DFT results

We ran r2SCAN+rVV10 on substitutional cobalt on the aluminum site (Co_Al) (site 2 of 2) in Al4Zr2C5 (C2/m, No. 12) (1 in 12) and found that its substitution energy is 2.33 eV.

When substitutional lithium on the copper site (Li_Cu) (next to 8 In and 2 Ni) in NiAgCu2In8 (C222, No. 21) (1 in 6) is calculated with BEEF-vdW (remark: doubtful: it includes the strain energy of another functional's geometry), the substitution energy is -0.50 eV.

We ran HSE on substitutional gold on the zinc site (Au_Zn) in Y4Ag3Zn (P4/mmm, No. 123) (1 in 4) and found that its substitution energy is -0.96 eV.

We ran BLYP on Te substituting for I in Li3ClI2 (Imm2) (1 in 10) (remark: doubtful: it includes the strain energy of another functional's geometry) and found that its substitution energy is 2.12 eV.

We ran GGA-PBEsol on Au substituting for Ag (next to 8 Ag and 4 Zn) in Ag4Zn (C2/m) (1 in 28) and found that its substitution energy is -0.28 eV.

We ran vdW-DF-C09 on substitutional lithium on the selenium site (Li_Se) (site 2 of 3) in zirconium triselenide (P21/m, No. 11) (1 in 24) (remark: doubtful: it includes the strain energy of another functional's geometry) and found that its substitution energy is -1.47 eV.

We ran OFR2 on substitutional beryllium on the aluminum site (Be_Al) in C11b Cr2Al (I4/mmm, No. 139) (1 in 9) and found that its substitution energy is 0.89 eV.

We ran r2SCAN+D3(BJ) on substitutional zinc on the gallium site (Zn_Ga) in Ga2Ti2O7 (P21/c, No. 14) (1 in 8) (remark: doubtful: it includes the strain energy of another functional's geometry) and found that its substitution energy is 3.09 eV.

We ran vdW-DF3-opt2 on substitutional zinc on the gallium site (Zn_Ga) (site 1 of 4) in Ga4N2PAs (Pm, No. 6) (1 in 16) (remark: doubtful: it includes the strain energy of another functional's geometry) and found that its substitution energy is 0.30 eV.

When Ni substituting for Ir in A15 V3Ir (Pm-3n) (1 in 8) is calculated with PET-OMat-S (machine-learned potential), the substitution energy is 1.39 eV.

We ran MACE-MPA-0 (machine-learned potential) on substitutional boron on the silicon site (B_Si) in wadsleyite (dimagnesium silicate) (Imma, No. 74) (1 in 4) and found that its substitution energy is 3.09 eV.

When substitutional selenium on the boron site (Se_B) in hexagonal titanium diboride (1 in 16) is calculated with SCAN (remark: doubtful: it includes the strain energy of another functional's geometry), the substitution energy is 6.63 eV.

We ran GGA-PBEsol on substitutional manganese on the nickel site (Mn_Ni) (next to 3 Co, 2 Fe and 7 Ni) in FeCo7Ni4 (Cm, No. 8) (1 in 12) and found that its substitution energy is 0.34 eV.

We ran GGA-PBEsol on substitutional ruthenium on the tantalum site (Ru_Ta) in TaVO5 (Pnma, No. 62) (1 in 4) and found that its substitution energy is 7.63 eV.

When Zn substituting for Cd in H2Cd2SO6 (C2/c) (1 in 8) is calculated with GGA-PBEsol (remark: doubtful: the cell isn't fully relaxed), the substitution energy is -0.34 eV.

When substitutional calcium on the sodium site (Ca_Na) in double perovskite NaLa2RuO6 (1 in 4) is calculated with HSE (remark: not the ground state; doubtful: the cell's symmetry or starting geometry may have kept it from a lower structure), the substitution energy is -2.31 eV.

We ran r2SCAN+rVV10 on substitutional nickel on the palladium site (Ni_Pd) in B2 PdAl (1 in 16) and found that its substitution energy is 0.63 eV.

We ran r²SCAN on substitutional bismuth on the selenium site (Bi_Se) (site 3 of 4) in CsTi5Se8 (C2/m, No. 12) (1 in 16) and found that its substitution energy is 2.63 eV.

We ran r²SCAN on substitutional barium on the potassium site (Ba_K) in KNa2CrO4 (I-42m, No. 121) (1 in 4) (remark: doubtful) and found that its substitution energy is -2.07 eV.

We ran HSE06+D3(BJ) on Sn substituting for Bi in BiTeO3I (P21/c) (1 in 4) (remark: doubtful: it includes the strain energy of another functional's geometry) and found that its substitution energy is 0.66 eV.

When Re substituting for Ta in Ta2O5 (Cmmm) (1 in 8) is calculated with SevenNet-l3i5 (machine-learned potential), the substitution energy is 5.44 eV.

When substitutional lead on the indium site (Pb_In) (9-fold site) in AgIn5 (I4/mcm, No. 140) (1 in 20) is calculated with DFT-LDA (remark: doubtful: it includes the strain energy of another functional's geometry), the substitution energy is 0.17 eV.

When substitutional phosphorus on the tellurium site (P_Te) (4-fold site) in Rh3Te8 (R-3, No. 148) (1 in 24) is calculated with GGA-PBEsol, the substitution energy is 0.18 eV.

We ran vdW-DF2 on substitutional silver on the platinum site (Ag_Pt) (next to 2 Co, 4 Fe, 2 Ni and 4 Pt) in Fe4Co2Pt5Ni5 (Amm2, No. 38) (1 in 10) (remark: doubtful: it includes the strain energy of another functional's geometry) and found that its substitution energy is 1.04 eV.